Calculated properties

TASK predicts that an N dangling bond (backed by two Si) near the interface of SiO2 on Si3N4 (model 2) (1.2 Å from interface 2 on the amorphous Si3N4 side) (remark: one site in one model; shallow levels aren't counted) has a stable charge with the Fermi level at the VBM of amorphous Si3N4 of 0.00 e and a stable charge with the Fermi level at the CBM of amorphous Si3N4 of -1 e.